DFT results

amorphous In-Ga-Zn oxide (In:Ga:Zn = 1:2:1), H atom (of a hydroxyl; nearest O at 0.984 and 1.85 Å; its O has Ga at 1.89 Å (which has 4 O), Ga at 1.97 Å (5 O)) at interstitial H (charge +1; as a hydroxyl; nearest metals Ga at 2.3 Å, Ga at 2.4 Å, In at 2.8 Å, Ga at 2.9 Å and In at 3.0 Å); LAK on r2SCAN geometries (remark: such values missed their lab check, which had only other elements; a learned potential made the glass; includes a lasting rearrangement of the glass); quadrupole coupling C_Q of ²H: 0.235 MHz; field-gradient asymmetry η: 0.16
alpha-Al<sub>2</sub>O<sub>3</sub> (No. 167), aluminum-site silver, charge +1, spin 1/2, about C1 symmetry, nucleus: O with 3 Al at 1.83 to 1.94 Å and 1 Ag at 2.07 Å, 2.07 Å from the atom with the most spin; DFT-HSE06; principal ¹⁷O hyperfine value (smallest in size): -21.8 MHz; principal ¹⁷O hyperfine value (middle in size): -22.0 MHz; principal ¹⁷O hyperfine value (largest in size): -140 MHz; core-polarization part of the isotropic ¹⁷O hyperfine coupling: 32.5 MHz
loss of one I atom from adsorbed MoO<sub>2</sub>I<sub>2</sub> to the Mo(321) surface, leaving MoO<sub>2</sub>I* and I*, at an oxygen precoverage of 10.8 atoms per nm², slab cell with a surface area of 1.11 nm²; r2SCAN+rVV10//rev-vdW-DF2 (remark: the same calculation in rev-vdW-DF2 missed its lab check on clean surfaces' barriers; the layer rearranges into a higher form than its reference, and a lower one may exist); energy of the transition state relative to the gas-phase reactant: -3.58 eV; energy of the transition state less that on the clean surface, both relative to the gas: 4.06 eV
Ir atom dissolved interstitially in amorphous ZrSiO<sub>4</sub>, charge state -1, E<sub>F</sub> at midgap, averaged over the lowest-energy site of each cell; PBEsol on r2SCAN geometries (remark: not checked against measurements; a learned potential made the glass); solution energy (against bulk Ir): 4.41 eV; solution energy (against a free Ir atom): -3.96 eV